Calculated properties

clean (111) surface of iridium, reaction Hf(NMe2)4 → C8H23HfN4* + H* (by C-H scission; Hf(NMe2)4 = tetrakis(dimethylamido)hafnium) at a full inhibitor layer of (dimethylamino)trimethylsilane (bound by SiMe3(NMe2) → SiC5H14N* + ½ H2; 1.9 per nm²), less one molecule per cell,, 1.59 nm² supercell / r2SCAN+rVV10 / Bader charge of the reacting Ir atom at the transition state: 0.01 e / Bader charge of the reacting C atom at the transition state: 0.33 e / Bader charge of the reacting H atom at the transition state: 0.01 e